[r2SCAN+rVV10] XeF2 adsorbed on bare Ta(110), coverage 0.81 per nm², reacted: split into Xe (unbound) and 2 × F (on Ta), 2 Xe-F bonds opened: nonlocal dispersion term of the adsorption energy = -0.30 eV
[HSE06] ordered Hf0.5Zr0.5O2 (Pc), carbon substituting for oxygen, O site, CN = 2 Hf + 2 Zr, ⟨d⟩ = 2.19 Å, M = 0 μB (q = +4) and 1 μB (q = +3), metastable geometry for q = +4 (remark: it has rearranged away from the named sites): transition level above valence band (+4/+3) = 2.48 eV, transition level below conduction band (+4/+3) = 3.14 eV
[rev-vdW-DF2//r2SCAN+rVV10] initially bare hexagonal La2O3(0001) after adsorption of 7.5 HBr per nm², 1.20 nm² surface cell (remark: a rebuilt layer, which a real surface needn't reach): shift of the vacuum level from the unmodified surface (against the potential deep in the slab) = 1.05 eV
[ωB97M-V//r2SCAN+rVV10] amorphous-phase HfO2, θ(F) = 6.7 nm⁻², ligand transfer F* + AlCl(CH3)2 → CH3* + AlFCl(CH3), which hands CH3 to a top Hf atom (originally bonded to 5 F and 1 O), 1.19 nm² surface cell (remark: r2SCAN+rVV10 missed its lab check on barriers; a more strongly bound state lies off this path; one patch of a glass that a learned potential made; the barrier may be largely the molecule's release from another site; the surface is metastable, as it has a lower form): overall barrier (largest rise from any state to a later one, desorption included) = 2.23 eV
[RPBE + harmonic transition-state theory on rescaled r2SCAN geometries and vibrations] CNTi2 (I41/amd), boron interstitial migration, along the fastest axis, parallel to the (001) plane, B2H6 and H2 partial pressures of 1 bar each, dilute-solution approximation, compound formation neglected (remark: not checked against measurements): log10 of the permeability in atoms/(m s) (100 °C) = -31.6, log10 of the permeability in atoms/(m s) (400 °C) = -5.3, log10 of the permeability in atoms/(m s) (800 °C) = 7.0
[TASK] H interstitial at the SiO2/Si0.75Ge0.25(001) interface (Si0.75Ge0.25 strained to Si), 0.9 Å inside a-SiO2 from interface 2, coordinated by 1 O (q = +1) or 1 Si (q = -1) (remark: one site in one model; its rebonding leaves an atom further out short of a bond; a lower state of another sort isn't counted; the same calculation in HSE06 missed its lab check): effective correlation energy U (charge 0) = 0.40 eV
[HISS + one-dimensional multiphonon theory with HSE06 coupling] AlN (aluminum nitride), arsenic substituting for aluminum, spin state with total moment 1 μB for defect charge -3 and 0 μB for defect charge -4 (remark: one charge is never the lowest (negative U); an unsure charge correction; the repulsion is overstated; such values missed their lab check badly, and real capture can be far faster): direct multiphonon capture cross-section at 300 K (electron capture at charge -3) = 1.9e-24 cm²
[binary-encounter-Bethe (BEB) theory on G0W0 levels//ωB97X-D3(BJ)] gaseous Co(SiH3)(CO)2, name: dicarbonyl(silyl)cobalt (remark: not checked against measurements; a ground state's spin is unsure): peak total electron-impact ionization cross section = 14.3 Å², electron energy at the peak of the ionization cross section = 85 eV